{"formula": "3R-MoS2", "sg": "R3m", "case": "interstitial Ti", "xc": "r2SCAN+rVV10 with HSE06 band edges", "remark": "a lower state may be missing; a charge may not be stable; less sure for a partly filled d or f shell", "(+1/0) thermodynamic transition level above the valence band edge [eV]": 1.23, "(+1/0) thermodynamic transition level below the conduction band edge [eV]": 0.19}
{"formula": "Pb2ZrTiO6 (PZT 50/50)", "sg": "R3m", "case": "germanium dopant on a titanium site (Ge_Ti)", "xc": "r2SCAN with HSE06 band edges + a polaron self-interaction correction", "remark": "may be too deep; a charge may not be stable; the host's gap is unsure", "(+1/0) thermodynamic transition level above the valence band edge [eV]": 0.08, "(+1/0) thermodynamic transition level below the conduction band edge [eV]": 3.80}